the aqueous cleavage of the Si-Ge bond of SiH2(GeH3)-GeH3 (a cluster model of SiGe) by OH⁻, 6 further explicit waters, etchant at 1 mol/L, associative path; ωB97M-V/SMD//B3LYP-D4 (remark: this method missed its lab check; the change with temperature is unreliable; ωB97M-V's barriers for Ge and SiGe are far above those from measured etch rates); maximum Gibbs energy rise from the reactants or any minimum to a later transition state at 80 °C 64.1 kJ/mol; decadic logarithm of the Eyring–Polanyi rate per bond in s⁻¹ at 80 °C with etchant at 1 mol dm⁻³ 3.4
SiF3-CH2SiH3 Si-C bond oxidation by the anion HO2⁻ in aqueous solution, cluster model of SiC or SiCO, 3 further explicit waters, etchant at 1 mol/L, multistep oxidation; ωB97M-V/SMD//B3LYP-D4 (remark: this method missed its lab check; the change with temperature is unreliable; probably too high, as this functional overestimates saddles with a long O-O bond); overall free-energy barrier ΔG‡ (80 °C, largest climb from the reactants or any earlier minimum, even an off-pathway one) 132.8 kJ/mol; decadic logarithm of the Eyring–Polanyi rate per bond in s⁻¹ at 80 °C with etchant at 1 mol dm⁻³ -6.8
the aqueous oxidation of the Si-H bond of Si(OSiH3)3-H (a cluster model of silicon's native oxide) by H2SO5, 3 further explicit waters, etchant at 1 mol/L, its parts already together, multistep oxidation; ωB97M-V/SMD//B3LYP-D4 (remark: this method missed its lab check; the change with temperature is unreliable); maximum Gibbs energy rise from the reactants or any minimum to a later transition state at 80 °C 138.4 kJ/mol; log10 of the Eyring rate constant per bond (s⁻¹) at 80 °C and 1 M preassociated etchant -7.6; maximum Gibbs energy rise from the reactants or any minimum to a later transition state at 130 °C 148.9 kJ/mol; log10 of the Eyring rate constant per bond (s⁻¹) at 130 °C and 1 M preassociated etchant -6.4
aqueous-phase rupture of the Si–O linkage by HF in tin silicate modeled as the cluster Si(OH)3-OSn(OH)3, 3 further explicit waters, etchant at 1 mol/L, associative path; ωB97M-V/SMD//B3LYP-D4 (remark: this method missed its lab check; the change with temperature is unreliable; the metal has fewer neighbors than in many solids, so may react far more easily than its film; the metal may hold too few waters; forms with a further bridge, which can be much lower, were left out); maximum Gibbs energy rise from the reactants or any minimum to a later transition state at 80 °C 48.1 kJ/mol; decadic logarithm of the Eyring–Polanyi rate per bond in s⁻¹ at 80 °C with etchant at 1 mol dm⁻³ 5.7
rupture of the Si–N linkage upon OH⁻ attack on SiF3–NHSiH3 (a molecular model of silicon nitride) in aqueous media, 6 further explicit waters, etchant at 1 mol/L, associative path; ωB97M-V/SMD//B3LYP-D4 (remark: this method missed its lab check; the change with temperature is unreliable; ωB97M-V's Si-N barriers are far below those from measured etch rates); maximum Gibbs energy rise from the reactants or any minimum to a later transition state at 80 °C 63.6 kJ/mol; decadic logarithm of the Eyring–Polanyi rate per bond in s⁻¹ at 80 °C with etchant at 1 mol dm⁻³ 3.5
Si-H bond scission in SiH3-H by HF2⁻ with NH4⁺ in water, 3 further explicit waters, etchant at 1 mol/L, its parts already together, associative path; ωB97M-V/SMD//B3LYP-D4 (remark: this method missed its lab check; the change with temperature is unreliable); maximum Gibbs energy rise from the reactants or any minimum to a later transition state at 80 °C 79.4 kJ/mol; log10 of the Eyring rate constant per bond (s⁻¹) at 80 °C and 1 M preassociated etchant 1.1
scission of the Si–Si bond in the Si native oxide model cluster SiH(OSiH3)2-SiH3 by aqueous OH⁻, 3 further explicit waters, etchant at 1 mol/L, associative path; ωB97M-V/SMD//B3LYP-D4 (remark: this method missed its lab check; the change with temperature is unreliable); maximum Gibbs energy rise from the reactants or any minimum to a later transition state at 80 °C 46.7 kJ/mol; decadic logarithm of the Eyring–Polanyi rate per bond in s⁻¹ at 80 °C with etchant at 1 mol dm⁻³ 6.0
water-induced Ge–Si bond scission in aqueous Ge(SiH3)(OH)2-SiH3 (a molecular model of SiGe), no further explicit waters, etchant at 1 mol/L, direct path with no adduct; ωB97M-V/SMD//B3LYP-D4 (remark: this method missed its lab check; the change with temperature is unreliable; ωB97M-V's barriers for Ge and SiGe are far above those from measured etch rates); maximum Gibbs energy rise from the reactants or any minimum to a later transition state at 80 °C 185.4 kJ/mol; log10 of the per-bond transition state theory rate in s⁻¹ at 80 °C in pure H2O -14.6; maximum Gibbs energy rise from the reactants or any minimum to a later transition state at 160 °C 192.7 kJ/mol; log10 of the per-bond transition state theory rate in s⁻¹ at 160 °C in pure H2O -10.3